Calculated properties

Task: estimate the r2SCAN+rVV10 result for HfCp2Cl2 adsorbed on amorphous SiO2 with 2.1 OSiMe3 and 2.1 OH per nm² (intact molecule, surface coverage 0.69 nm^-2) (remark: not checked against measurements; one small patch, and a learned potential made the glass; the surface is metastable, as it has a lower form).
Answer: adsorption energy (negative if bound) -0.96 eV